Calculated properties

When BaAlNbO5 (C2/c) is calculated with DFT (r2SCAN), the volume per atom is 14 Å³ per atom.